Calculated properties

crystal; system; method; remark; calculated gap between occupied and unoccupied bands of the doped supercell at the sampled k-points [eV]
crystalline silicon (Fd-3m) doped to 1.5×10²¹ cm⁻³ with substitutional sulfur (3.12 atomic percent); without spin-orbit coupling, periodic arrangement of neutral dopant atoms, undoped bulk r2SCAN cell dimensions; LAK on r²SCAN geometries; "not checked against measurements; a negative gap means that bands overlap; its carriers are neither clearly free nor bound"; -0.001
InAs (F-43m) with Cl on 6.25% of the As sites (1.1×10²¹ cm⁻³); periodic array of neutral dopants, at the undoped r2SCAN+rVV10 lattice, site symmetry mm2, no spin-orbit coupling; HSE06 on r²SCAN geometries; "not checked against measurements; the host is distorted throughout the cell"; 0.841